Simulation summary

Formula; Case; Method; Hg–C(ligand) distance [angstrom]; Hg–OH distance [angstrom]
[Hg(C5H7O2)(OH)](aq); "linear, singlet, ligand bound by 1 C; ligand, in any protonation state: acetylacetonate"; B3LYP-D4/C-PCM with no outer waters; 2.125; 2.031